Simulation summary

Calculations on YScS3 (Pnma) with r²SCAN yield a mass per unit volume of 3.59 g/cc, a formation energy with respect to competing phases of 11 meV/atom and an E_coh of 5.70 eV per atom. In the lab, YScS3 (orthorhombic, Pna21) shows a density of 3.63 g/cm³ (single crystal, X-ray density). With r²SCAN+rVV10, we obtain for In3Ir9K3Sn8 (P3m1, trigonal) a mass per unit volume of 9.29 g/cc, a formation energy with respect to competing phases of 147 meV/atom, an E_coh of 4.78 eV per atom and an electronic DOS g(EF) of 0.43 per eV per atom. With r²SCAN, we obtain for Br2IrLa2 (P-3m1, trigonal) a mass per unit volume of 6.48 g/cc, a formation energy with respect to competing phases of 65 meV/atom, an E_coh of 5.13 eV per atom and an electronic DOS g(EF) of 0.64 per eV per atom. Calculations on B2GeW5 (I4/mcm, tetragonal) with r²SCAN yield a mass per unit volume of 16.31 g/cc, an E_coh of 7.14 eV per atom and an electronic DOS g(EF) of 0.545 per eV per atom. Calculations on Ca7Ga16PtS16Se16 (P2, monoclinic) with GGA-PBEsol yield a mass per unit volume of 4.35 g/cc and a formation energy with respect to competing phases of 43 meV/atom. With r²SCAN, we obtain for RbY3F10 (Fm-3m) a mass per unit volume of 4.63 g/cc and an E_coh of 5.87 eV per atom. Calculations on AlBaLa2NO4 (I4/mcm, tetragonal) with r²SCAN+rVV10 yield a mass per unit volume of 6.32 g/cc, a formation energy with respect to competing phases of 83 meV/atom and an E_coh of 6.40 eV per atom. Calculations on Cd(NH3)2F2 (C2/m) with r²SCAN+D4 yield a mass per unit volume of 3.16 g/cc and a formation energy with respect to competing phases of -38 meV/atom. With r²SCAN, we obtain for Ba4Cu5Ag (C2/m) a mass per unit volume of 4.52 g/cc, a formation energy with respect to competing phases of 104 meV/atom, an E_coh of 3.02 eV per atom and an electronic DOS g(EF) of 0.68 per eV per atom. With r²SCAN, we obtain for CoMn4N4 (I4/mmm, tetragonal) a mass per unit volume of 6.52 g/cc, a formation energy with respect to competing phases of 57 meV/atom, an E_coh of 4.55 eV per atom and an electronic DOS g(EF) of 0.32 per eV per atom. With r²SCAN+rVV10, we obtain for Ba4ClN2 (R-3m, rhombohedral) a mass per unit volume of 4.77 g/cc, a formation energy with respect to competing phases of 1 meV/atom, an E_coh of 4.05 eV per atom and an electronic DOS g(EF) of 0.30 per eV per atom. With r²SCAN, we obtain for C2N6Si5Zn3 (I-43m, cubic) a mass per unit volume of 4.49 g/cc, a formation energy with respect to competing phases of 108 meV/atom and an E_coh of 5.24 eV per atom. Calculations on Co2GaLu2 (Immm, orthorhombic) with GGA-PBEsol yield a mass per unit volume of 10.77 g/cc, a formation energy with respect to competing phases of -23 meV/atom and an electronic DOS g(EF) of 0.81 per eV per atom. With r²SCAN, we obtain for AuZnGa (F-43m) a mass per unit volume of 10.02 g/cc, a formation energy with respect to competing phases of -1 meV/atom, an E_coh of 2.79 eV per atom and an electronic DOS g(EF) of 0.32 per eV per atom. With r²SCAN+rVV10, we obtain for CsHKPZn (Cmc2_1, orthorhombic) a mass per unit volume of 3.47 g/cc and an E_coh of 2.30 eV per atom. With r²SCAN, we obtain for F2MgO2Sr2 (I4/mmm, tetragonal) a mass per unit volume of 4.31 g/cc and an E_coh of 5.18 eV per atom. With r²SCAN+rVV10, we obtain for Hg2N2Sc3 (R-3m, rhombohedral) a mass per unit volume of 8.55 g/cc, a formation energy with respect to competing phases of 22 meV/atom, an E_coh of 4.82 eV per atom and an electronic DOS g(EF) of 0.32 per eV per atom. With r²SCAN+rVV10, we obtain for niobium indium carbide MAX phase a mass per unit volume of 8.28 g/cc, an E_coh of 6.52 eV per atom and an electronic DOS g(EF) of 0.422 per eV per atom. In the lab, it shows a density of 8.3 g/cm³ (theoretical density from lattice parameters). Calculations on AcH12Ho3O12 (P-6, hexagonal) with r²SCAN yield a mass per unit volume of 6.03 g/cc and a formation energy with respect to competing phases of 18 meV/atom. Calculations on Tl(IO3)(SeO4) (P-1) with r²SCAN+rVV10 yield a mass per unit volume of 5.46 g/cc, a formation energy with respect to competing phases of 25 meV/atom and an E_coh of 3.23 eV per atom. Calculations on Ba4P2S (Pnma, orthorhombic) with r²SCAN+rVV10 yield a mass per unit volume of 4.35 g/cc, a formation energy with respect to competing phases of 83 meV/atom and an E_coh of 4.27 eV per atom. Calculations on IrPb6Pd2 (I4/mcm, tetragonal) with r²SCAN yield a mass per unit volume of 13.11 g/cc, an E_coh of 3.68 eV per atom and an electronic DOS g(EF) of 0.427 per eV per atom. With r²SCAN, we obtain for LaY2AuO6 (P-1) a mass per unit volume of 7.16 g/cc, a formation energy with respect to competing phases of 23 meV/atom and an E_coh of 6.22 eV per atom. With HSEsol, we obtain for GaMg13Se7Te7 (R3, rhombohedral) a mass per unit volume of 3.70 g/cc. Calculations on B4HfPbTa3 (Cmcm, orthorhombic) with r²SCAN yield a mass per unit volume of 13.16 g/cc, a formation energy with respect to competing phases of 53 meV/atom, an E_coh of 7.16 eV per atom and an electronic DOS g(EF) of 0.23 per eV per atom. Calculations on BaTa2O6 (Pbam) with r²SCAN yield a mass per unit volume of 7.93 g/cc, a formation energy with respect to competing phases of -47 meV/atom and an E_coh of 7.17 eV per atom. In experiments on BaTa2O6 (hexagonal, P6/mmm), the density is 7.65 g/cm³ (experimental density). With r²SCAN+rVV10, we obtain for Cu4Na2Sc3Sn4 (R-3m, rhombohedral) a mass per unit volume of 5.73 g/cc, a formation energy with respect to competing phases of 67 meV/atom, an E_coh of 3.91 eV per atom and an electronic DOS g(EF) of 0.26 per eV per atom. With r²SCAN, we obtain for Maddrell's salt (sodium metaphosphate) a mass per unit volume of 2.69 g/cc, a formation energy with respect to competing phases of -71 meV/atom and an E_coh of 5.00 eV per atom. As measured, NaPO3 (phase not stated) has a density of 2.476 g/cm³ (soluble form of metaphosphate). With r²SCAN+rVV10, we obtain for SnGe4 (I41/a) a mass per unit volume of 5.48 g/cc, a formation energy with respect to competing phases of 24 meV/atom and an E_coh of 3.92 eV per atom. With r²SCAN, we obtain for Al2La2O9SrTi (P6_3/mmc, hexagonal) a mass per unit volume of 5.92 g/cc and an E_coh of 6.65 eV per atom. With r²SCAN, we obtain for ScSi2Y2 (P4/mbm, tetragonal) a mass per unit volume of 4.15 g/cc, a formation energy with respect to competing phases of -3 meV/atom, an E_coh of 5.15 eV per atom and an electronic DOS g(EF) of 0.54 per eV per atom. Calculations on (NH4)3CsSn4F12 (P1) with r²SCAN yield a mass per unit volume of 3.41 g/cc, a formation energy with respect to competing phases of 9 meV/atom and an E_coh of 3.71 eV per atom.